Crystal  Space group  System  Theory  Remark  Energy of substitution [eV]
trigonal TiPt2SSe5  No. 156  point defect I(S), 1 in every 4 substituted  r²SCAN  doubtful: it includes the strain energy of another functional's geometry  0.80
hexagonal Bi2Ge3O9  No. 176  point defect Fe(Ge), 1 in every 6 substituted  PBEsol  doubtful: two programs disagree under PBEsol  2.50